HSE06 predicts that a neutral vacancy on the antimony sublattice (VSb) (site 2 of 6) in InAl5Sb6 [Pm] (supercell size: 24 atoms, reference: pure elements) (remark: doubtful: it includes the strain energy of another functional's geometry) has a formation energy E_f of 3.5 eV.

r²SCAN predicts that a neutral vacancy on the palladium sublattice (VPd) in Pt3Pd3GeSi2 [P3] (supercell size: 27 atoms, reference: pure elements) has a formation energy E_f of 1.1 eV.

PBEsol gives neutral interstitial fluorine (F_i) in Cs3TeO4F [P-43m] (supercell size: 36 atoms, reference: pure elements) a formation energy E_f of -1.2 eV.

HSE06 gives a neutral vacancy on the phosphorus sublattice (VP) in Cs2Al2P2O9 [P-1] (supercell size: 45 atoms, reference: pure elements) (remark: doubtful: it includes the strain energy of another functional's geometry) a formation energy E_f of 12.9 eV.

r²SCAN predicts that a neutral vacancy on the strontium sublattice (VSr) (site 5 of 7) in BaSr15 [P4/mmm] (Sr-rich environment, 32 atoms per supercell) has a formation energy E_f of 1.2 eV.

PBEsol gives a neutral iron-on-gallium antisite defect (FeGa) in MnRuFeGa [R3m] (supercell size: 32 atoms, reference: pure elements) (remark: doubtful) a formation energy E_f of 1.4 eV.

HSE06 gives a neutral vacancy on the ruthenium sublattice (VRu) (site 1 of 3) in Ru5CoAl6 [P4/mmm] (supercell size: 24 atoms, reference: pure elements) (remark: doubtful: it includes the strain energy of another functional's geometry) a formation energy E_f of 1.6 eV.

HSE06 gives a neutral platinum-on-silicon antisite defect (PtSi) in PtSiSb [Pbca] (supercell size: 24 atoms, reference: pure elements) (remark: doubtful: it includes the strain energy of another functional's geometry) a formation energy E_f of 1.9 eV.